First-principles data

Mg2AgN (No. 63)
functional: r2SCAN
mean interband ε2 from 800 to 2500 nm: 12